Sc$_{3}$AsS$_{2}$ (C2/m) by AM05 -> density of electronic states g(E) within roughly 0.4 eV on either side of the Fermi level 0.454 states/eV per atom